Simulation summary

A Pb-for-Mg substitution in MgTi3C (space group Pm-3m) (1 of 7 replaced) was studied in r²SCAN, where its lattice constant a equals 4.246 Å, its mean distance from the doped site to its 12 nearest neighbours equals 3.022 Å and its change in volume per atom equals -0.048 %. The (0 0 1) surface plane of B1 strontium sulfide (17.9 Å thin film) was studied in r²SCAN, where its surface energy equals 0.46 J/m².